Simulation summary

crystal & system & theory & remark & result \\
\hline
surface reaction Ti(CH$_3$CH(CH$_2$)CH$_3$)Br$_3$(ads) → TiBr$_3$(ads) + CH$_3$CH(CH$_2$)CH$_3$(ads) on Al-terminated Al$_3$Ti(110) & - & RPBE//rev-vdW-DF2 & - & activation energy from the adsorbed reactant 0.31 eV \\
dissociation of adsorbed CHOH into adsorbed HCO and H on Ir(111) & - & RPBE//rev-vdW-DF2 & - & activation energy from the adsorbed reactant 0.45 eV \\
IrAl(110), Al/Ir-terminated: SiC* → C* + Si* & - & RPBE//rev-vdW-DF2 & - & activation energy from the adsorbed reactant 0.62 eV \\
reaction CCHC* → CHC* + C* on Ru(0001) precovered with 3.9 CO per nm² & A = 1.02 nm² & optB88-vdW//rev-vdW-DF2 & the same calculation in rev-vdW-DF2 missed its lab check on clean surfaces' barriers & activation energy from the adsorbed reactant 0.98 eV; E$_a$ of the reverse step, with the products adsorbed apart as the reference 1.11 eV; transition-state destabilization relative to the clean surface, both energies referenced to the gas (positive = less stable) 0.12 eV \\
the reaction OC(O)CC(O)CFO* → OC(O)CC(O)CO* + F* on Cu(111) & - & optB88-vdW//rev-vdW-DF2 & the same calculation in rev-vdW-DF2 missed its lab check; a lower path, on which other bonds change too, may exist & activation energy from the adsorbed reactant 1.19 eV \\
the reaction CH3CH2CH2* → CH3CH2CH* + H* on Al-terminated Al3Ta(110) & - & RPBE//rev-vdW-DF2 & - & activation energy from the adsorbed reactant 1.81 eV \\
fragmentation of adsorbed TiI4 into adsorbed TiI3 and one iodine adatom on the Si-terminated (111) face of C54 TiSi2 precovered with chlorine at an areal density of 10.3 atoms/nm² & surface cell area 1.36 nm² & rev-vdW-DF2 & this method missed its lab check on clean surfaces' barriers; the surface itself rearranges; the layer rearranges into a lower form than its reference; it may split as it lands; the layer has a lower arrangement that the search missed; counts from the reactant's rearranged layer; the top may be too high, as its layer is in a higher form than the reactant's; may include a further rebuilding of the surface & activation energy from the adsorbed reactant 1.41 eV \\
surface dissociation step Hf(NH)Cl* + * → HfNCl* + H* on Hf/N-terminated HfN(100) & - & rev-vdW-DF2 & this method missed its lab check; the program warned about an electronic state; the barrier may be too low, as DFT didn't follow the whole path & activation energy from the adsorbed reactant 1.14 eV \\
the reaction NH* → H* + N* on Al/Ni-terminated NiAl(110) & - & r2SCAN+rVV10//rev-vdW-DF2 & the same calculation in rev-vdW-DF2 missed its lab check & activation energy from the adsorbed reactant 1.78 eV \\
H atom transfer from adsorbed SiHF to the Si-terminated Mo$_3$Si(110) surface, leaving SiF* & - & optB88-vdW//rev-vdW-DF2 & the same calculation in rev-vdW-DF2 missed its lab check; the top lies below the separated reactants or products & activation energy from the adsorbed reactant 0.21 eV \\
the reaction NH3* → NH2* + H* on Rh(111) precovered with 6.0 NH per nm² & 1.01 nm² cell & rev-vdW-DF2 & this method missed its lab check on clean surfaces' barriers & activation energy from the adsorbed reactant 1.22 eV; E$_a$ of the reverse step, with the products adsorbed apart as the reference 0.97 eV; apparent activation barrier, referenced to the gas-phase reactant 0.53 eV; transition-state destabilization relative to the clean surface, both energies referenced to the gas (positive = less stable) 0.30 eV \\
bond scission of adsorbed SiIN(CH$_3$)$_2$ that gives N(CH$_3$)$_2$* and SiI* on the Si-terminated (10$\bar{1}$2) surface of NbSi$_2$ & - & r2SCAN+rVV10//rev-vdW-DF2 & the same calculation in rev-vdW-DF2 missed its lab check & activation energy from the adsorbed reactant 0.39 eV \\
the reaction RhCl(CO)* → Rh(CO)* + Cl* on Al/Rh-terminated RhAl(110) & - & r2SCAN+rVV10//rev-vdW-DF2 & the same calculation in rev-vdW-DF2 missed its lab check & activation energy from the adsorbed reactant 0.63 eV \\
dissociation of adsorbed CH$_3$O into adsorbed HCHO and H on Ni(111) & - & optB88-vdW//rev-vdW-DF2 & the same calculation in rev-vdW-DF2 missed its lab check & activation energy from the adsorbed reactant 0.97 eV \\
the reaction SiH2F* → SiHF* + H* on Si-terminated NiSi2(111) & - & rev-vdW-DF2 & this method missed its lab check & activation energy from the adsorbed reactant 0.67 eV \\
the reaction OH* → H* + O* on Si-terminated Mo5Si3(110) & - & rev-vdW-DF2 & this method missed its lab check & activation energy from the adsorbed reactant 0.96 eV \\
decomposition of adsorbed Ta(NH$_3$)Cl$_3$ to adsorbed Ta(NH$_2$)Cl$_3$ and adsorbed H on the nitrogen-terminated (10$\bar{1}$1) face of ε-TaN & - & r2SCAN+rVV10//rev-vdW-DF2 & the same calculation in rev-vdW-DF2 missed its lab check; further bonds break past the saddle & activation energy from the adsorbed reactant 0.71 eV \\
reaction OH* → H* + O* on Ni/Si-terminated NiSi(010) (axes b < a < c) & - & r2SCAN+rVV10//rev-vdW-DF2 & the same calculation in rev-vdW-DF2 missed its lab check & activation energy from the adsorbed reactant 1.18 eV \\
dissociation of Si$_2$Cl$_6$* into SiCl$_2$SiCl$_3$* and Cl* on Si-terminated hexagonal MoSi$_2$(10$\bar{1}$1) & - & optB88-vdW//rev-vdW-DF2 & the same calculation in rev-vdW-DF2 missed its lab check & activation energy from the adsorbed reactant 0.71 eV; apparent activation barrier, referenced to the gas-phase reactant -0.01 eV \\
the reaction Mo(N(CH3)2)4* → Mo(N(CH3)2)3* + N(CH3)2* on Mo(110) precovered with 24.0 B per nm² & 1.75 nm² cell & rev-vdW-DF2 & this method missed its lab check on clean surfaces' barriers; the saddle has no imaginary mode on a rigid slab; the surface itself rearranges; the search may have missed a lower arrangement of the layer & activation energy from the adsorbed reactant 0.11 eV; apparent activation barrier, referenced to the gas-phase reactant -4.25 eV \\
Al–I bond cleavage in Al(N(CH$_3$)$_2$)I2* to give Al(N(CH$_3$)$_2$)I* and I* on the Al-terminated γ-TiAl(110) surface & - & r2SCAN+rVV10//rev-vdW-DF2 & the same calculation in rev-vdW-DF2 missed its lab check; the slab's lower magnetic state isn't used & activation energy from the adsorbed reactant 0.07 eV; apparent activation barrier, referenced to the gas-phase reactant -2.69 eV \\
the reaction Zr(CH3)(Cp)* → Zr(Cp)* + CH3* on Si-terminated ZrSi2(021) (axes c < a < b) & - & RPBE//rev-vdW-DF2 & - & activation energy from the adsorbed reactant 0.09 eV \\
the reaction CH3CCHCCH2* → CH2CCHCCH2* + H* on Sc/Si-terminated ScSi(010) (axes c < a < b) & - & rev-vdW-DF2 & this method missed its lab check & activation energy from the adsorbed reactant 1.08 eV \\
reaction Ti(NH3)CpCl3* → TiCpCl3* + NH3* on N/Ti-terminated TiN(100) & - & optB88-vdW//rev-vdW-DF2 & the same calculation in rev-vdW-DF2 missed its lab check & activation energy from the adsorbed reactant 0.27 eV \\